Simulation summary

DFT-r2SCAN gives oxygen interstitial solute in the (112)[1$\bar{1}$0] symmetric tilt grain boundary of WSi$_2$ with the C11b structure (one solute atom per 0.82 nm²) (remark: not checked against measurements) a segregation energy of the most favorable segregation site, with respect to an interstitial site in bulk WSi$_2$ (negative for binding) of -2.02 eV.
RPBE gives N in an interstitial site at the coincidence boundary between WSi$_2$(110) (tetragonal) and SiC(111) (3C polytype, Si-terminated) (one solute atom per 0.71 nm², matched at 4:9 surface cells, rotated by 0.2°, SiC strained by -1.7% and -2.5%) (remark: not checked against measurements; an idealized interface, with no sites tried inside the SiC) a segregation energy of the most favorable segregation site, with respect to an interstitial site in bulk WSi$_2$ (negative for binding) of -3.63 eV.
RPBE gives interstitial O at the WSi$_2$(110)/TaN(0001) coincidence interface (tetragonal WSi$_2$, Ta-terminated WC-type TaN) (one solute atom per 0.71 nm², matched at 4:9 surface cells, rotated by 0.2°, TaN strained by 3.1% and 2.3%) (remark: not checked against measurements; an idealized interface, with no sites tried inside the TaN) a segregation energy of the most favorable segregation site, with respect to an interstitial site in bulk WSi$_2$ (negative for binding) of -4.01 eV.
DFT-PBEsol gives tetragonal WSi$_2$(110)/TiN(111) CSL heterointerface (N-terminated TiN) with interstitial C (one solute atom per 0.71 nm², matched at 4:9 surface cells, rotated by 0.2°, TiN strained by 1.2% and 0.4%) (remark: not checked against measurements; an idealized interface, with no sites tried inside the TiN) a segregation energy of the most favorable segregation site, with respect to an interstitial site in bulk WSi$_2$ (negative for binding) of -3.68 eV.